Computed values

| Formula | Space group | System | Method | Remark | Result |
|---|---|---|---|---|---|
| LiBSiS4 | I-4, no. 82 | - | DFT (PBEsol) | - | isotropically averaged refractive index n(λ → ∞) 2.330; linear birefringence (e-ray index minus o-ray index) 0.024 |
| WIrRh2 | Cmcm, no. 63 | - | DFT (PBEsol) | - | longitudinal wave velocity of the polycrystalline aggregate 5.792 km s⁻¹; speed of sound (shear waves, polycrystal) 3.201 km s⁻¹; Debye temperature from elastic wave velocities 440.5 K |
| SnS | Pnma, no. 62 | -1.2% uniaxial strain along [001] | DFT (PBEsol) | - | distance from sulfur to the furthest atom in its first coordination sphere 2.683 Å; mean transverse strain ε_trans 0.388 % |
| base-centered orthorhombic (BCO) NiTi | - | -1.5% biaxial strain in the (001) plane, other dimensions held | HSE06 hybrid DFT | without LO-TO splitting | ω_max(Γ) 277 cm^-1 |
| NiAg3 | Pmmm, no. 47 | - | WC | - | mean density of states in a window of roughly ±0.2 eV centred on EF 0.520 states/eV per atom; Fermi-surface average of vF 4.815 10⁵ m/s |
| InH3 | Immm, no. 71 | - | LAK | - | mean density of states in a window of roughly ±0.2 eV centred on EF 0.087 states/eV per atom |
| Sr3Al2As3P | C2, no. 5 | -1.2% uniaxial strain along [100] | PET-OMat-S (machine-learned potential) | - | min. optical phonon freq. at Γ (imag. as negative) 55.53 cm^-1 |
| BaMgSe2 | P6_3/mmc, no. 194 | - | DFT (PBEsol) | - | formation enthalpy -1.6 eV/atom |
| NiAs-type ScTe | - | - | v2-sregTM | - | mean density of states in a window of roughly ±0.2 eV centred on EF 0.817 states/eV per atom |
| Ni2CuAl | P4/mmm | - | PET-OMat-S (machine-learned potential) | - | GH 80.17 GPa; Hill Young's modulus EH 207.8 GPa; stiffness matrix element C11 250.4 GPa; stiffness matrix element C12 111.1 GPa; stiffness matrix element C13 147.1 GPa; stiffness matrix element C33 215.2 GPa |
| VSnS2Te2 | P3m1, no. 156 | - | PBEsol+SOC | - | net spin moment 0.2 μ_B/atom |
| MgTaN2 | R-3m, no. 166 | - | RPA@r2SCAN | - | formation enthalpy -1.2 eV/atom |
| Cd2Hg2ZnS5 | I-4m2, no. 119 | - | HSE06 hybrid DFT | - | formation enthalpy -0.6 eV/atom |
| Ti2Ni | I4/mmm | +2.4% biaxial strain in the (001) plane, other dimensions held | DFT (PBEsol) | - | mean density of states in a window of roughly ±0.2 eV centred on EF 0.784 states/eV per atom; Fermi-surface average of vF 3.333 10⁵ m/s; E(ε) − E(0) 14.96 meV per atom; average in-plane stress (tensile positive) 7.480 GPa |
| TaIrSn | F-43m | - | r2SCAN meta-GGA | - | ρ 13.72 g/cm^3; mean nearest-neighbour distance 2.684 Å; a-axis lattice constant 6.198 Å; average distance from the Sn site to its 4 nearest neighbors 2.684 Å |
| InSbSeTe2 | C2/m, no. 12 | +3% uniaxial strain along [010] | r2SCAN+D3(BJ) | - | E(ε) − E(0) 4.580 meV per atom; uniaxial stress (+ tensile, − compressive) 1.588 GPa |
| NaPdO6Br | P312, no. 149 | - | r2SCAN+D3(BJ)-ATM | without LO-TO splitting | ω_max(Γ) 672 cm^-1 |
| Mg4Nb2Pd3Au3 | I4/mmm, no. 139 | - | DFT (PBEsol) | - | formation enthalpy -0.5 eV/atom |
| ScGaAlN3 | P3m1 | +0.5% uniaxial strain along [1-100] | r2SCAN meta-GGA | - | E(ε) − E(0) 0.267 meV per atom; uniaxial stress (+ tensile, − compressive) 1.921 GPa |
| TiSiC2 | R3m, no. 160 | - | SOGGA | - | min. optical phonon freq. at Γ (imag. as negative) 159.9 cm^-1; mean clamped-ion dielectric constant 13.42; isotropically averaged refractive index n(λ → ∞) 3.663 |
| HfTaV4 | F-43m, no. 216 | - | r2SCAN meta-GGA | - | ρ 10.07 g/cm^3; mean nearest-neighbour distance 2.685 Å; a-axis lattice constant 7.189 Å; average distance from the Ta site to its 16 nearest neighbors 3.014 Å |
| Ca2Pd4SiGeP2 | Amm2, no. 38 | - | r2SCAN meta-GGA | without LO-TO splitting | ω_max(Γ) 415 cm^-1 |
| Li2ZnSiTe4 | I-42m | - | r2SCAN meta-GGA | - | ρ 4.433 g/cm^3; mean nearest-neighbour distance 2.598 Å; a-axis lattice constant 5.994 Å; unit-cell parameter c 12.88 Å; average distance from the Li site to its 4 nearest neighbors 2.718 Å |
| Sr2Fe3O5 | Cmmm, no. 65 | - | r2SCAN meta-GGA | - | formation enthalpy -2.0 eV/atom |